Calculated properties

Compound  Space group  Case  Method  Remark  Vacuum work function [eV]
ordered Hf0.5Ti0.5Si  -  (100)-cut slab, film thickness ~7 Å, plane indexed on the ordered lattice, Zr replacing the outermost Ti atoms  PBEsol  -  3.61
GaSe  -  Si_Ga in a sheet, 1 out of 18  PBEsol+D3(BJ)  doubtful  3.72
WTiO4  I-4m2  (100) surface, 7.9 Å film  PBE  -  3.92
monoclinic CoNiGeSi  P21  (001) facet, slab thickness = 13.8 Å  PBEsol  -  4.58